First-principles data

We ran HSE06 on r2SCAN geometries on an extra Fe atom in OSG (SiCOH) with a methyl group on every Si (charge +1, mean over cells) (remark: not checked against measurements; the glass is a bond-switching model) and found that its migration barrier over 10 Å from the lowest-energy site is 0.91 eV.

When interstitial Ru in amorphous Nb2O5 (charge +3, mean over cells) is calculated with r2SCAN meta-GGA (remark: not checked against measurements; a learned potential made the glass; a lower path may be missing), the migration barrier over 10 Å from the lowest-energy site is 1.99 eV.

We ran HSE06 on r2SCAN geometries on an extra Mo atom in amorphous SiOₓ with x = 1.75 (charge 0, mean over cells) (remark: not checked against measurements; the glass is a bond-switching model) and found that its migration barrier over 10 Å from the lowest-energy site is 2.17 eV.

We ran DD-PBE0 on r2SCAN geometries on an extra Ru atom in amorphous CaMgSi2O6 (charge 0, mean over cells) (remark: not checked against measurements; a learned potential made the glass) and found that its migration barrier over 10 Å from the lowest-energy site is 2.47 eV.

When interstitial Ru in amorphous SiOCN containing 11% H (charge 0, mean over cells) is calculated with HSE06 on r2SCAN geometries (remark: not checked against measurements; the glass is a bond-switching model; a saddle is unconfirmed; an electronic state is unsure; a lower path may be missing), the migration barrier over 10 Å from the lowest-energy site is 2.38 eV.

When an extra Ni atom in borosilicate glass with four B to 15 Si (charge 0, mean over cells) is calculated with r2SCAN meta-GGA (remark: not checked against measurements; the glass is a bond-switching model), the migration barrier over 10 Å from the lowest-energy site is 1.17 eV.

We ran HSE06 on r2SCAN geometries on an extra Rh atom in borosilicate glass with four B to 15 Si (charge +1, mean over cells) (remark: not checked against measurements; the glass is a bond-switching model) and found that its migration barrier over 10 Å from the lowest-energy site is 0.44 eV.

When interstitial Cr in amorphous Si3N4 (charge 0, mean over cells) is calculated with PBEsol on r2SCAN geometries (remark: not checked against measurements; a learned potential made the glass; the guest binds to a flaw of the glass in some cells; the glass settles at the lowest site, which raises the barrier; a lower path may be missing), the migration barrier over 10 Å from the lowest-energy site is 3.60 eV.

When an extra Y atom in amorphous sp²-bonded BN (charge +1, mean over cells) is calculated with r2SCAN meta-GGA (remark: not checked against measurements; the glass is a bond-switching model; may be too low, as a lower state was found; a lower path may be missing; the glass settles at the lowest site, which raises the barrier), the migration barrier over 10 Å from the lowest-energy site is 3.78 eV.

We ran DD-PBE0 on r2SCAN geometries on an extra La atom in porous organosilicate glass (SiCOH) with two methyl groups to three Si (charge +1, mean over cells) (remark: not checked against measurements; the glass is a bond-switching model; a lower path may be missing; a saddle is unconfirmed) and found that its migration barrier over 10 Å from the lowest-energy site is 3.38 eV.

When interstitial Zn in amorphous Ta3N5 (charge +2, mean over cells) is calculated with r2SCAN+rVV10 on r2SCAN geometries (remark: not checked against measurements; a learned potential made the glass; a lower path may be missing), the migration barrier over 10 Å from the lowest-energy site is 2.91 eV.

We ran r2SCAN+rVV10 on r2SCAN geometries on interstitial Rh in amorphous GeS2 (charge 0, mean over cells) (remark: not checked against measurements; a learned potential made the glass; the guest binds to a flaw of the glass in some cells; a lower path may be missing; the glass settles at the lowest site, which raises the barrier) and found that its migration barrier over 10 Å from the lowest-energy site is 2.03 eV.

We ran r2SCAN+rVV10 on r2SCAN geometries on interstitial Ta in amorphous SiO2 (charge 0, mean over cells) (remark: not checked against measurements; a learned potential made the glass; a lower path may be missing) and found that its migration barrier over 10 Å from the lowest-energy site is 3.68 eV.

When silver interstitial in hydrogenated SiCN glass, 21 at.% hydrogen (charge 0, mean over cells) is calculated with r2SCAN meta-GGA (remark: not checked against measurements; the glass is a bond-switching model; charge or spin leaves the guest in some cells; the guest binds to a flaw of the glass in some cells; a lower path may be missing), the migration barrier over 10 Å from the lowest-energy site is 2.16 eV.

When interstitial Mo in amorphous MgAl2O4 (charge 0, mean over cells) is calculated with DD-PBE0 on r2SCAN geometries (remark: not checked against measurements; a learned potential made the glass; charge or spin leaves the guest in some cells; an electronic state is unsure; a lower path may be missing), the migration barrier over 10 Å from the lowest-energy site is 3.50 eV.

We ran HSE06 on r2SCAN geometries on an extra Ni atom in phosphosilicate glass with one P to eight Si (charge 0, mean over cells) (remark: not checked against measurements; the glass is a bond-switching model; an electronic state is unsure) and found that its migration barrier over 10 Å from the lowest-energy site is 2.09 eV.

We ran r2SCAN+rVV10 on r2SCAN geometries on an extra W atom in amorphous HfAl2O5 (charge +4, mean over cells) (remark: not checked against measurements; a learned potential made the glass; a saddle is unconfirmed; a lower path may be missing) and found that its migration barrier over 10 Å from the lowest-energy site is 6.69 eV.

When interstitial Sn in amorphous In2O3 (charge +4, mean over cells) is calculated with r2SCAN+rVV10 on r2SCAN geometries (remark: not checked against measurements; a learned potential made the glass; a lower path may be missing), the migration barrier over 10 Å from the lowest-energy site is 3.57 eV.

We ran PBEsol on r2SCAN geometries on interstitial Ge in amorphous SiBCN containing 8% H (charge 0, mean over cells) (remark: not checked against measurements; the glass is a bond-switching model; the guest binds to a flaw of the glass in some cells; a lower path may be missing) and found that its migration barrier over 10 Å from the lowest-energy site is 2.42 eV.